First-principles data

## alpha-SnSe in Pnma, uniaxial strain ∥ [001]: -1.5%
r²SCAN+rVV10 results
calculated E_gap: 0.9 eV
expt.: SnSe (Pnma): band gap = 0.92 eV (single crystal, grown by chemical vapour transport)

## In₄NSb₃ in R3m, under an applied pressure of 6 GPa
DFT-PBEsol results
DOS near E_F (about ±0.2 eV): 0.218 states/eV per atom

## Mg₂In₂Se₃Te₂ in P3̄m1
r²SCAN+D3(BJ) results
calculated E_g^dir: 1.865 eV

## Sc₄Te₃Se in Cmmm, Imma configuration, 42% heteroatomic pairs
DFT-PBEsol results
mean atomic volume: 23 Å³ per atom

## MgHg2S3 in Cc
M06-HF results
calculated E_gap: 6.2 eV

## PbGe₃C₂ in P3m1
DFT-HSE06 results
remark: doubtful
DOS near E_F (about ±0.2 eV): 0.098 states/eV per atom

## Zn₃PbTe₄ in P4̄3m
MACE-MPA-0 (machine-learned potential) results
wavenumber of the lowest-lying optical phonon at the Brillouin zone centre (negative if imaginary): 14.67 1/cm

## ZrPt₄S₇Se₃ in P3m1
GFN1-xTB (tight binding) results
calculated E_g^dir: 0.357 eV